{"compound": "amorphous In-Ga-Zn oxide (In:Ga:Zn = 1:2:1)", "system": "Ga atom (neighbours O at 1.82, 1.85, 1.86 and 1.86 Å; nearest metal Zn at 2.81 Å; 2.31 Å from the defect) at interstitial H (charge 0; as H on metal; nearest metals Zn at 1.7 Å, Ga at 2.3 Å, Ga at 2.6 Å, Ga at 2.9 Å and Ga at 3.0 Å)", "method": "r²SCAN", "remark": "a learned potential made the glass; this form is never the stable one in HSE06", "integrated s spin density within the atom's PAW sphere [electrons]": -0.003, "p contribution to the atom's net spin in its projector augmented-wave (PAW) sphere [electrons]": -0.006, "d spin density integrated over the atom's PAW sphere [electrons]": 0.002}
{"compound": "(101) surface of α-cristobalite SiO2 with 4.9 Q³ silanols/nm²", "system": "band of the antisymmetric deformation of CH3 bonded to C (4 modes per cell) at the reacting site after the step O-H* + Hf(MeCp)2Me(OMe) → O-Hf(MeCp)2(OMe)* + CH4, cell area 1.6 nm²", "method": "r²SCAN+rVV10", "remark": "not checked against measurements; the product may have lower forms", "infrared band strength per cell for out-of-plane polarisation [km/mol]": 3.5}
{"compound": "ordinary near-interface As–As bond in Al2O3/In0.5Ga0.5As(001) (As-terminated substrate)", "system": "1.2 Å into the In0.5Ga0.5As from interface 1, the upper As-terminated (001) face of In0.5Ga0.5As against Al2O3, total charge +1, reaction: among the atoms of As-H-As, a step that breaks As-As and As-H and forms As-As, O-H and Al-O", "method": "HSE", "remark": "one path at one site in one model; a more direct path may be much lower; more than one step, with one saddle converged; the products have a lower arrangement; not checked against measurements", "activation energy of the reverse reaction [eV]": 0.36}
{"compound": "amorphous In-Ga-Zn-O (In:Ga:Zn = 3:1:2)", "system": "O atom (bonded to 1 In and 3 Zn; to 1 In and 2 Zn without the defect; 3.75 Å from the defect) at interstitial H (charge +1; as a hydroxyl; nearest metals Zn at 2.4 Å, In at 2.5 Å, Ga at 2.6 Å, Ga at 2.9 Å and In at 2.9 Å)", "method": "r²SCAN", "remark": "such values missed their lab check; a learned potential made the glass; includes a lasting rearrangement of the glass", "¹⁷O C_Q [MHz]": 3.74, "asymmetry parameter of the nuclear quadrupole interaction": 0.74}